[scalar-relativistic r2SCAN] an isolated pair of neutral Cl and Ca atoms, lowest electronic state found, the interaction energy over the bare nuclei's repulsion (remark: not checked against measurements): screening function (0.45 Å apart) = 0.0964, screening function (0.5 Å apart) = 0.0809, screening function (0.6 Å apart) = 0.0593, screening function (0.7 Å apart) = 0.0452, screening function (0.8 Å apart) = 0.0335, screening function (0.9 Å apart) = 0.0239
[ωB97M-V/C-PCM//B3LYP-D4] the aqueous cleavage of the Si-Si bond of Si(OH)3-SiH3 (a cluster model of silicon) by F⁻, 6 further explicit waters, etchant at 1 mol/L, associative path (remark: this method missed its lab check): Gibbs energy of the product complex relative to the separated reactants (25 °C) = -102.4 kJ/mol
[LAK on r2SCAN geometries] amorphous phase of In-Ga-Zn-O with 1:1:2 cation stoichiometry, O vacancy holding one H (charge 0; as H on metal; the missing O was bonded to 1 Ga and 2 Zn; nearest metals Ga at 1.8 Å, Zn at 2.1 Å, Zn at 2.7 Å, Zn at 2.8 Å and Zn at 3.7 Å) (remark: not checked against measurements; a learned potential made the glass; it may ionize in a larger cell; this form is never the stable one in HSE06): standard deviation of the whole ESR pattern from In, Ga and H hyperfine splittings = 16.0 mT, standard deviation of the whole ESR pattern from In, Ga and H hyperfine splittings (without the nucleus that adds most) = 12.9 mT, participation ratio of the spin (as a share of a cell of about 160 atoms) = 0.057
[DD-r2SCAN] hafnium dioxide in Pca21, Ti_{Hf}, minimum-energy configuration at every charge state (remark: the supercell may bias an open shell's anisotropy; not checked against measurements): lowest principal value of the elastic dipole (positive if it expands the crystal) (charge -2, Fermi level at the valence band top) = 1.8 eV, middle principal value of the elastic dipole (positive if it expands the crystal) (charge -2, Fermi level at the valence band top) = 8.4 eV, highest principal value of the elastic dipole (positive if it expands the crystal) (charge -2, Fermi level at the valence band top) = 10.3 eV
[r2SCAN] amorphous In-Ga-Zn oxide (In:Ga:Zn = 3:1:2), interstitial H (charge 0; as H on metal; nearest metals In at 2.4 Å, Zn at 2.7 Å, Zn at 2.8 Å, Zn at 3.0 Å and In at 3.1 Å) (remark: not checked against measurements; a learned potential made the glass; the structure isn't a minimum in HSE06; this form is never the stable one in HSE06): standard deviation of the whole ESR pattern from In, Ga and H hyperfine splittings = 31.8 mT, standard deviation of the whole ESR pattern from In, Ga and H hyperfine splittings (without the nucleus that adds most) = 22.0 mT, participation ratio of the spin (as a share of a cell of about 170 atoms) = 0.018
[r2SCAN] hydrogen interstitial (H_i) in amorphous In-Zn oxide with In:Zn = 1:1, N = 162 atoms, sample 6 (remark: a learned potential made the glass; not checked against measurements; the RPA puts such levels lower in energy; the trap may ionise in a larger cell): transition level below conduction band (+1/-1, between each charge's most stable site) = -0.80 eV
[HSE06 ΔSCF on r2SCAN+rVV10 geometries] F-terminated Si(100)-(2×1) (one F per dimer atom), surface F atom (bonded to Zr of the adsorbate; 0.3 Å below the adsorbate-free surface's top heavy atom) beside reacted ZrCl4 (split into Cl3FZr (with F from the slab, on F) and Cl (on Si)), adsorption density 0.85 nm⁻² (remark: its lab check passed, but had no case like this; other products may be lower): core-level F 1s binding energy (from the vacuum level of the adsorbate-free surface, calibrated to one measured line) = 690.67 eV
[HSE06] a vacancy of Se beside a vacancy of Se across the layer in free-standing monolayer 1T-PtSe2 (remark: depends on the cell's size; a hybrid suits the metal reservoir poorly; not checked against measurements): formation energy when neutral (from solid Se) = 4.62 eV, formation energy when neutral (Pt-rich) = 3.06 eV, formation energy when neutral (Se-rich) = 4.62 eV
[r2SCAN+rVV10] an antiparallel bilayer of HfSe2 with its upper layer shifted 1/6 of the cell's long diagonal from AbC CbA stacking, under a vertical pressure of 2 GPa, sites lettered from the bottom, anions in capitals, AbC AcB is at 1/3 (remark: not checked against measurements): energy (enthalpy) relative to AbC AcB stacking = 82.76 meV per unit cell, interlayer spacing between the facing atomic planes = 3.224 Å, electrostatic potential step (vacuum above minus below) = 20.3 mV
[HSE06 on r2SCAN geometries] the intrinsic stacking fault on (111) in a random diamond-cubic Si0.833Ge0.167 alloy, without segregation (remark: the same calculation in r2SCAN missed its lab check): fault energy = 53.0 mJ/m²
[PBE0-D3(BJ)//ωB97X-D3(BJ)] splitting of a free WFCl5 molecule into neutral WCl5 and F fragments (remark: not checked against measurements): bond dissociation energy at 0 K = 3.72 eV
[HSE06 ΔSCF on r2SCAN geometries] amorphous In-Ga-Zn oxide (In:Ga:Zn = 1:3:6), O atom (neighbours Ga at 1.86 Å (which has 4 O), Zn at 1.92 Å (3 O), Zn at 2.13 Å (4 O), In at 2.29 Å (6 O); 2.5 Å from the defect) at an O vacancy (charge +2; the missing O was bonded to 1 Ga and 3 Zn; nearest metals Zn at 2.2 Å, Ga at 2.5 Å, Zn at 2.6 Å, Zn at 2.7 Å and Zn at 3.4 Å) (remark: not checked against measurements; a learned potential made the glass; without the cell's charged background, about 0.2 eV higher per unit of positive charge): core-level O 1s binding-energy shift (relative to its element's mean in the defect-free film) = 0.90 eV
[PBE0-D3(BJ)//ωB97X-D3(BJ)] electron-impact dissociative attachment of C2F3Br gas forming CF2CBr and F⁻, parent molecule: bromotrifluoroethylene (remark: not checked against measurements): thermochemical threshold energy at 0 K = 1.69 eV
[detailed balance with unit sticking on optB88-vdW//rev-vdW-DF2] Zn(C2H5)(dmap) adsorbed on Ni(111), dmap: 1-dimethylamino-2-propoxide (remark: the same calculation in rev-vdW-DF2 missed its lab check on binding energies): log10 of the desorption rate constant in s⁻¹ (200 °C) = -6.4, log10 of the desorption rate constant in s⁻¹ (300 °C) = -2.1, log10 of the desorption rate constant in s⁻¹ (400 °C) = 1.0
[PBEsol + transition-state theory with r2SCAN vibrations] Al adatom on Al/Au-terminated fluorite AuAl2(110), unreconstructed surface (remark: the same calculation in r2SCAN missed its lab check on pure metals' adatoms; this ideal face wouldn't be stable in equilibrium): log10 of the defect's own diffusion coefficient in cm²/s at 300 °C (across [-110]) = -13.2
[DD-PBE0 on HSE06 geometries] aluminium nitride, N_{i}, charge 0, spin 1/2, about Cs symmetry, nucleus: N with 4 Al at 1.85 to 1.92 Å, 3.72 Å from the atom with the most spin, mean of 2 alike: isotropic ¹⁴N hyperfine coupling a = 3.71 MHz, axial ¹⁴N hyperfine coupling b (A∥ = a + 2b) = 1.14 MHz, quadrupole coupling eQVzz/h of ¹⁴N = -0.65 MHz, net spin on the atom (in its Voronoi cell) = 0.019 electrons
[r2SCAN+rVV10//rev-vdW-DF2] Al(CH3CH(CH2)CH3)2Cl* → Al(CH3CH(CH2)CH3)2* + Cl* on the Al/Ni-terminated NiAl(110) surface (remark: the same calculation in rev-vdW-DF2 missed its lab check; the saddle has no imaginary mode on a rigid slab): activation barrier from the adsorbed reactant = 0.20 eV, energy of the transition state relative to the gas-phase reactant = -1.46 eV
[HSE06] three-coordinated Si defect (2 × Si, 1 × O neighbors) near the interface of Si(001) with a SiO2/ZrO2 stack, SiO2 next to the Si, in the silicon layer, 0.5 Å away from interface 4 with SiO2, bottom (001) face (remark: one site in one model; this method failed its lab check): transition level above valence band of Si (0/-1) = 1.10 eV, transition level below conduction band of Si (0/-1) = 0.03 eV, transition level above valence band of amorphous ZrO2 (0/-1) = 4.39 eV, transition level below conduction band of amorphous ZrO2 (0/-1) = 0.67 eV, transition level above valence band of amorphous SiO2 (0/-1) = 4.86 eV, transition level below conduction band of amorphous SiO2 (0/-1) = 2.61 eV
[rev-vdW-DF2] SiH3SiH on the mixed nickel/silicon-terminated NiSi (111) surface (remark: this method missed its lab check; some starts fell apart, so it may be short-lived): formation energy (against SiH4(g) and H2(g)) = -0.86 eV
[rev-vdW-DF2//r2SCAN+rVV10] clean Ru(0001), reaction Ru(EtCp)(dmpd) → C14H19Ru* + H* (by C-H scission; Ru(EtCp)(dmpd) = (2,4-dimethylpentadienyl)(ethylcyclopentadienyl)ruthenium) at a full inhibitor layer of aniline (bound by aniline → C6H6N* + ½ H2; 1.9 per nm²), 1.57 nm² surface unit cell (remark: not checked against measurements): transition-state energy (relative to the separated reactants) = -0.36 eV, activation barrier (from the adsorbed state) = 0.53 eV, shift of the transition-state energy by the inhibitor (inhibited less uninhibited surface, each at its best site) = 0.80 eV, reaction energy (from the separated reactants to the adsorbed products) = -1.03 eV
[ωB97M-V/SMD//B3LYP-D4] HF2⁻-mediated Si–N bond breaking in the Si(NH2)2(OH)-N(SiH3)2 cluster model of silicon nitride in water, 3 added explicit waters, c(etchant) = 1 mol/L, along the associative path (remark: this method missed its lab check): Gibbs energy of the fourth transition state relative to the separated reactants (Si-N breaks, 25 °C) = 39.2 kJ/mol, Gibbs energy of the product complex relative to the separated reactants (25 °C) = -51.2 kJ/mol
[RPBE] Cl substituting for Ru at the Σ5 (210)[001] symmetric tilt grain boundary in CsCl-type RuAl, one solute atom per 1.19 nm² (remark: not checked against measurements): Rice-Wang change in the work of separation per solute atom (negative if embrittling) (solute left where the cleavage finds it) = -2.32 eV
[LAK on r2SCAN geometries] low-density a-InGaZnO4 model with ρ = 4.75 g·cm⁻³, O atom (bonded to 1 In, 1 Ga and 1 Zn; 3.30 Å from the defect) at interstitial H (charge -1; as a hydroxyl; nearest metals Ga at 2.4 Å, Zn at 2.6 Å, In at 2.6 Å, Ga at 3.0 Å and Ga at 3.1 Å) (remark: such values missed their lab check; a learned potential made the glass; metals trap two of the electrons, and in HSE06 such forms are almost never as stable as charge +1; includes a lasting rearrangement of the glass): quadrupole coupling C_Q of ¹⁷O = 3.22 MHz
[optB88-vdW//r2SCAN+rVV10] a-TiO2 with a surface OH coverage of 4.1 per nm², reaction O-H* + Ru(EtCp)2 → O-Ru(EtCp)* + EtCpH (Ru(EtCp)2 = bis(ethylcyclopentadienyl)ruthenium) at a full inhibitor layer of aniline (bound by aniline + OH* → C6H6N* + H2O; 2.7 per nm²), less one molecule per cell,, 1.46 nm² surface unit cell (remark: not checked against measurements; an unconfirmed saddle; one patch of a glass that a learned potential made): transition-state energy (relative to the separated reactants) = 0.45 eV, activation barrier (from the adsorbed state) = 1.85 eV, shift of the transition-state energy by the inhibitor (inhibited less uninhibited surface, each at its best site) = 0.42 eV